Computed values

formula, case, method, remark, stable charge with the Fermi level at the VBM of amorphous In2O3 [e], stable charge with the Fermi level at the CBM of amorphous In2O3 [e]
tin on the indium site with added hydrogen near the interface of a-HfO₂ on a-In₂O₃, "d_int = 3.0 Å (in a-In₂O₃, from interface #1)", HSE06, one site in one model; shallow levels aren't counted; includes a wider rearrangement of the stack, 4, 2